Computed values

| Formula | Space group | System | Functional | Result | experimental value |
|---|---|---|---|---|---|
| 6H-CdI$_2$ | P$\bar{3}$m1 | 2D slab, 1L | DFT-HSE06 | computed VBM–CBM gap 3.44 eV | bulk CdI2 (phase not stated): band gap 3.48 eV |
| (110) Pb$_3$SnSeTe$_3$ surface | P4/mmm | t$_{film}$ = 12.9 Å | SevenNet-0 (machine-learned potential) | surface formation energy 0.11 J m-2 | - |